DFT results

PET-MAD gives monoclinic Fe1 P6 Pt1 (C2/m) (temperature: 1600) a difference between the largest and the smallest expansion along the cell's axes, from 300 K to 1600 K, in dynamics under a universal potential of 0.2 10⁻⁶/K.